Computed values

Calculations on Cd substituting for Sn in La3Y2Sn3 [P63/mcm] (1 in 12) with DFT (PBEsol) yield a ΔE$_{sub}$ of 1.63 eV. Calculations on V substituting for S in SO3 [P21/c] (1 in 8) with DFT (PBEsol) (remark: doubtful: it includes the strain energy of another functional's geometry) yield a ΔE$_{sub}$ of -2.49 eV. Calculations on a tungsten atom occupying a germanium lattice site in chalcopyrite ZnGeP$_2$ (1 in 10) with DFT (PBEsol) yield a ΔE$_{sub}$ of 1.97 eV. Calculations on a gallium atom occupying a zinc lattice site in rhombohedral Ba$_2$PtCuZn$_6$ intermetallic [R-3m, rhombohedral] (1 in 18) with DFT (r2SCAN) yield a ΔE$_{sub}$ of -0.30 eV. With TM, we obtain for a platinum atom occupying a tantalum lattice site in wolframite InTaO$_4$ [P2/c, monoclinic] (1 in 4) (remark: doubtful: it includes the strain energy of another functional's geometry) a ΔE$_{sub}$ of 9.58 eV. Calculations on a gold atom occupying a nickel lattice site in cubic Ni$_4$AgIn intermetallic [F-43m, cubic] (1 in 16) with BEEF-vdW (remark: not the ground state; doubtful: it includes the strain energy of another functional's geometry) yield a ΔE$_{sub}$ of 0.34 eV. Calculations on Ta substituting for Hf (site 2 of 4) in Hf9TiIn2 [P4/mmm] (1 in 18) with r2SCAN+D3(BJ) yield a ΔE$_{sub}$ of 0.49 eV. With PET-MAD-S 1.6 (machine-learned potential), we obtain for a chlorine atom occupying a tellurium lattice site (site 2 of 4) in monoclinic Cd$_3$Hg$_3$S$_2$Te$_4$ [Pm, monoclinic] (1 in 8) a ΔE$_{sub}$ of -0.64 eV. Calculations on a substitutional iridium atom (site 2 of 2) in 4H-Ge (1 in 32) with SevenNet-l3i5 (machine-learned potential) yield a ΔE$_{sub}$ of 1.40 eV. Calculations on In substituting for Hf (site 2 of 2) in Ba4Hf3S10 [I4/mmm] (1 in 6) with hybrid DFT (HSE06) (remark: doubtful: it includes the strain energy of another functional's geometry) yield a ΔE$_{sub}$ of 5.22 eV. Calculations on In substituting for Al (next to 1 As and 3 P) in Al3B2P4As [Cm] (1 in 21) with DFT (PBEsol) (remark: doubtful: it relaxed to a cell whose proportions differ from the given one's by over 8%) yield a ΔE$_{sub}$ of 0.99 eV. Calculations on a silicon atom occupying a phosphorus lattice site in orthorhombic Ag$_3$PSe$_4$ [Pmn2$_1$, orthorhombic] (1 in 4) with hybrid DFT (HSE06) (remark: doubtful: it includes the strain energy of another functional's geometry) yield a ΔE$_{sub}$ of -0.47 eV. With DFT (PBEsol), we obtain for Ag substituting for Rh in Ir2RhGa4 [I4/mmm] (1 in 4) a ΔE$_{sub}$ of 1.86 eV. With DFT-LDA, we obtain for a bromine atom occupying an oxygen lattice site (site 5 of 5) in β-V$_2$O$_5$ (1 in 20) (remark: doubtful: it includes the strain energy of another functional's geometry) a ΔE$_{sub}$ of 5.02 eV. With DFT (PBEsol), we obtain for a cobalt atom occupying a copper lattice site in tetragonal IrCuAl$_6$ intermetallic [P4/mmm, tetragonal] (1 in 4) a ΔE$_{sub}$ of -0.73 eV. Calculations on a lead atom occupying a gallium lattice site (6-fold site) in monoclinic Y$_3$Cu$_2$Ga$_9$ intermetallic [C2/m, monoclinic] (1 in 18) with DFT (r2SCAN) yield a ΔE$_{sub}$ of 1.01 eV. With hybrid DFT (HSE06), we obtain for V substituting for Ti (site 2 of 2) in CaTi3Bi4 [Fmmm] (1 in 12) a ΔE$_{sub}$ of 0.90 eV. Calculations on a chromium atom occupying an iron lattice site in perovskite SrFeO$_3$ (1 in 7) with hybrid DFT (HSE06) yield a ΔE$_{sub}$ of -1.44 eV. Calculations on a lead atom occupying a tantalum lattice site in tetragonal tantalum molybdenum nitride TaMoN [P4/nmm, tetragonal] (1 in 8) with PET-OMat-S (machine-learned potential) yield a ΔE$_{sub}$ of 5.61 eV. With DFT (PBEsol), we obtain for a germanium atom occupying an arsenic lattice site (site 1 of 6) in triclinic gallium aluminum arsenide GaAlAs$_2$ [P1, triclinic] (1 in 12) (remark: doubtful) a ΔE$_{sub}$ of 1.54 eV. With MACE-MPA-0 (machine-learned potential), we obtain for a ruthenium atom occupying a silicon lattice site in zinc-blende SiGe (1 in 16) a ΔE$_{sub}$ of 1.91 eV. Calculations on an arsenic atom occupying a palladium lattice site (4-fold site) in trigonal palladium silicide Pd$_2$Si [P31m, trigonal] (1 in 18) with hybrid DFT (HSE06) yield a ΔE$_{sub}$ of 3.50 eV. Calculations on a tellurium atom occupying a gallium lattice site in zinc-blende GaSb [F-43m, cubic] (1 in 16) with DFT (PBEsol) (remark: doubtful: it includes the strain energy of another functional's geometry) yield a ΔE$_{sub}$ of 2.04 eV. Calculations on a scandium atom occupying a niobium lattice site (4-fold site) in γ-Nb$_4$N$_3$ (1 in 20) with r2SCAN+SOC (remark: doubtful: it includes the strain energy of another functional's geometry) yield a ΔE$_{sub}$ of -0.73 eV.